Computed values

PBEsol gives TaTiRu2 intermetallic (space group No. 123) a heat of formation of -0.53 eV atom⁻¹.

PBEsol predicts that α-MgH2 (space group No. 136) (2.5 GPa) has a polycrystalline shear modulus in the Voigt-Reuss-Hill approximation of 27.98 GPa, a Hill-averaged Young's modulus of 72.69 GPa, an elastic stiffness coefficient c11 of 69.36 GPa, an elastic stiffness coefficient c12 of 58.05 GPa and an elastic stiffness coefficient c13 of 38.79 GPa.

HSE06 gives SnSi3 (tin silicide) (space group No. 115) (uniaxial strain ∥ [100]: -2.4%, transverse dimensions constant) a theoretical energy gap of 0.53 eV.

r²SCAN gives L12 AlZr3 a heat of formation of -0.32 eV atom⁻¹.